NiNbAs (space group P-62m, hexagonal), on the lattice of MoNiAs / DFT-r2SCAN / resistivity ρ at 300 K: 56 μΩ-cm
ZrHfSi2As2 (space group P4mm, tetragonal) / DFT-r2SCAN / resistivity ρ at 300 K: 19 μΩ-cm
MoTiN (space group Pmn21, orthorhombic) / DFT-r2SCAN / resistivity ρ at 300 K: 28 μΩ-cm
Zn4CuIr2 (space group Cmmm, orthorhombic) / DFT-PBEsol / resistivity ρ at 300 K: 6 μΩ-cm
Co2SnGe2 (space group P-3m1), on the lattice of Co2GaGe2 / DFT-PBEsol / resistivity ρ at 300 K: 32 μΩ-cm
Sc3Si5 (space group P-62m, hexagonal) / DFT-PBEsol / resistivity ρ at 300 K: 35 μΩ-cm
Al2Cu (space group Cmcm, orthorhombic) / DFT-PBEsol / resistivity ρ at 300 K: 6 μΩ-cm; vs experiment: Al2Cu (body-centered tetragonal, I4/mcm): resistivity 8 μΩ cm
RuMo2Ti (space group Immm, orthorhombic), on the lattice of TiV2Ru / DFT-r2SCAN / resistivity ρ at 300 K: 8 μΩ-cm
WV (space group Fd-3m) / DFT-PBEsol / resistivity ρ at 300 K: 7 μΩ-cm
C54 TiSi2 (space group Fddd), -0.8% biaxial strain in the (100) plane / DFT-PBEsol / resistivity ρ at 300 K: 10 μΩ-cm; vs experiment: unstrained TiSi2 (Fddd): resistivity 17 μΩ cm
Mg3Zr (space group P4/mmm) / DFT-r2SCAN / resistivity ρ at 300 K: 15 μΩ-cm
InZnAu (space group F-43m, cubic) / DFT-PBEsol / resistivity ρ at 300 K: 7 μΩ-cm